First-principles data

Task: estimate the DFT-HSE06 result for Ag2Ga2TeS3 (C2).
Answer: computed band-gap energy 1.9 eV

Task: estimate the DFT-HSE06 result for SrAu2S2 (I41/amd).
Answer: computed band-gap energy 2.4 eV